- Sc₂Co₂₁B₆ (Fm3̄m), dilute Si impurity: r2SCAN (remark: it replaces Sc; with a chemical potential of -1.66 eV for the replaced atom) dissolution energy from the elemental solute -1.11 eV
- Cr₂As (P6̄2m), dilute Mn impurity: r2SCAN (remark: it replaces Cr; with a chemical potential of 0.0 eV for the replaced atom) dissolution energy from the elemental solute -0.36 eV